formula; case; method; r_Cl–H (breaking bond) [Å]; bond order (Mayer) of the Cl–H bond undergoing cleavage; Ru···Cl separation in the nascent bond [Å]; forming-bond Ru-Cl Mayer BO; Ru···H separation in the nascent bond [Å]; forming-bond Ru-H Mayer BO
oxidative addition (OA) saddle point of the gas-phase reaction Ru(PF₃)₄ + HCl → RuHCl(PF₃)₄; along the singlet reaction coordinate; ωB97X-D3(BJ); 1.41; 0.64; 2.61; 0.48; 1.90; 0.28